Computed values

## 4H-silicon carbide in P6_3mc, oxygen–phosphorus defect pair (O_{i}–P_{Si}), 4H polytype, charge state -1, point group Cs
PBEsol at r2SCAN's lattice results
bond length P-O (at the defect): 1.785 Å